Calculated properties

1. BaSr2Sc2O6 in I4/mmm, Bi substituting for Sr, 1 in 6: HISS theoretical E$_{LUMO}$ − E$_{HOMO}$ 0.000 eV